{"compound": "stannite Cu2CdGeSe4", "system": "uniaxial strain ∥ [110]: +2.4%", "method": "GGA-PBEsol", "energy relative to the unstrained cell [meV/atom]": 2.602, "uniaxial stress, positive in tension [GPa]": 1.652}
{"compound": "SnGeSSe", "space_group": "P21/m", "system": "+2% biaxial strain in the (001) plane", "method": "rev-vdW-DF2", "energy relative to the unstrained cell [meV/atom]": 4.782, "mean in-plane stress, positive in tension [GPa]": 1.583}
{"compound": "M-Nb2O5", "system": "uniaxial strain ∥ [110]: +1%", "method": "GGA-PBEsol", "energy relative to the unstrained cell [meV/atom]": 1.203, "uniaxial stress, positive in tension [GPa]": 2.687}
{"compound": "SnPbGe4Si10", "space_group": "Amm2", "system": "+1.5% biaxial strain in (010), no Poisson relaxation", "method": "GFN1-xTB (tight binding)", "energy relative to the unstrained cell [meV/atom]": 5.579, "mean in-plane stress, positive in tension [GPa]": 2.379}
{"compound": "RhSn2", "space_group": "Cmce", "system": "(010) plane strained biaxially by +1%", "method": "MACE-MPA-0 (machine-learned potential)", "energy relative to the unstrained cell [meV/atom]": 1.961, "mean in-plane stress, positive in tension [GPa]": 1.491}
{"compound": "beta-CuCNS", "space_group": "P63mc", "system": "sheared by +1.12% between the [0001] and [11-20] axes", "method": "SevenNet-l3i5 (machine-learned potential)", "energy relative to the unstrained cell [meV/atom]": 0.047, "shear stress [GPa]": 0.078}
{"compound": "Zn4SiGe3O12", "space_group": "Cm", "system": "+3% biaxial strain in (010), no Poisson relaxation", "method": "PET-OMAD-S (machine-learned potential)", "energy relative to the unstrained cell [meV/atom]": 5.525, "mean in-plane stress, positive in tension [GPa]": 1.866}
{"compound": "Sc2Ga3", "space_group": "Immm", "system": "(100) plane strained biaxially by +0.5%", "method": "PET-OMAD-S (machine-learned potential)", "energy relative to the unstrained cell [meV/atom]": 0.405, "mean in-plane stress, positive in tension [GPa]": 0.712}
{"compound": "Ti2InN MAX phase", "system": "(0001) plane strained biaxially by -1.5%", "method": "PET-OMAD-S (machine-learned potential)", "energy relative to the unstrained cell [meV/atom]": 4.846, "mean in-plane stress, positive in tension [GPa]": -3.955}
{"compound": "W3VMn8", "space_group": "P3m1", "system": "+2.4% biaxial strain in (0001), no Poisson relaxation", "method": "PET-MAD-S 1.6 (machine-learned potential)", "energy relative to the unstrained cell [meV/atom]": 23.32, "mean in-plane stress, positive in tension [GPa]": 12.12}
{"compound": "C6Br4O6Ru2", "space_group": "C2/m", "system": "sheared by +3.6% between the [100] and [010] axes", "method": "PET-OMat-S+D3(BJ) (machine-learned potential)", "energy relative to the unstrained cell [meV/atom]": 0.286, "shear stress [GPa]": 0.123}
{"compound": "PdIn", "space_group": "Pm-3m", "system": "+3% biaxial strain in the (111) plane", "method": "PET-OMAD-S (machine-learned potential)", "energy relative to the unstrained cell [meV/atom]": 19.49, "mean in-plane stress, positive in tension [GPa]": 5.843}
{"compound": "Sr3Mg2P4", "space_group": "C2/m", "system": "+2% biaxial strain in the (100) plane", "method": "r²SCAN", "energy relative to the unstrained cell [meV/atom]": 6.827, "mean in-plane stress, positive in tension [GPa]": 2.205}
{"compound": "SrAuO2", "space_group": "C2/m", "system": "uniaxial strain ∥ [010]: -1%", "method": "WC", "energy relative to the unstrained cell [meV/atom]": 0.716, "uniaxial stress, positive in tension [GPa]": -1.507}
{"compound": "TeI4", "space_group": "I41/amd", "system": "(001) plane strained biaxially by -1.2%", "method": "SevenNet-0+D3(BJ) (machine-learned potential)", "energy relative to the unstrained cell [meV/atom]": 0.544, "mean in-plane stress, positive in tension [GPa]": -0.189}
{"compound": "NbW7", "space_group": "P4/mmm", "system": "uniaxial strain ∥ [110]: +1.2%", "method": "GFN1-xTB (tight binding)", "energy relative to the unstrained cell [meV/atom]": 2.231, "uniaxial stress, positive in tension [GPa]": 3.366}
{"compound": "In2Ga5P7", "space_group": "R3m", "system": "+1.5% uniaxial strain along [0001]", "method": "PET-OMAD-S (machine-learned potential)", "energy relative to the unstrained cell [meV/atom]": 1.910, "uniaxial stress, positive in tension [GPa]": 1.919}
{"compound": "LaLu2TaO7", "space_group": "Cmcm", "system": "(001) plane strained biaxially by +0.75%", "method": "SevenNet-0+D3(BJ) (machine-learned potential)", "energy relative to the unstrained cell [meV/atom]": 1.326, "mean in-plane stress, positive in tension [GPa]": 2.121}
{"compound": "Ba2TiSnO6", "space_group": "P4/mmm", "system": "sheared by +1.8% between the [001] and [110] axes", "method": "SevenNet-l3i5 (machine-learned potential)", "energy relative to the unstrained cell [meV/atom]": 1.416, "shear stress [GPa]": 1.817}
{"compound": "In2AlTeSe2", "space_group": "Cm", "system": "(001) plane strained biaxially by -2%", "method": "PET-OMAD-S+D3(BJ) (machine-learned potential)", "energy relative to the unstrained cell [meV/atom]": 6.205, "mean in-plane stress, positive in tension [GPa]": -1.835}
{"compound": "Ni5Si", "space_group": "Cmmm", "system": "+1.6% biaxial strain in (001), no Poisson relaxation", "method": "PET-OMat-S (machine-learned potential)", "energy relative to the unstrained cell [meV/atom]": 7.406, "mean in-plane stress, positive in tension [GPa]": 6.651}
{"compound": "RuPt2NiAl4", "space_group": "Cmmm", "system": "+2% biaxial strain in (010), no Poisson relaxation", "method": "PET-OMat-S (machine-learned potential)", "energy relative to the unstrained cell [meV/atom]": 12.24, "mean in-plane stress, positive in tension [GPa]": 6.794}
{"compound": "Si2C3", "space_group": "C2/m", "system": "uniaxial strain ∥ [100]: -1%", "method": "Tersoff (force field)", "remark": "doubtful: it relaxed to a cell whose proportions differ from the given one's by over 8%", "energy relative to the unstrained cell [meV/atom]": 74.62, "uniaxial stress, positive in tension [GPa]": -0.671}
{"compound": "CdZnTe2", "space_group": "R3m", "system": "-3% biaxial strain in the (0001) plane", "method": "GGA-PBEsol", "energy relative to the unstrained cell [meV/atom]": 15.49, "mean in-plane stress, positive in tension [GPa]": -2.696}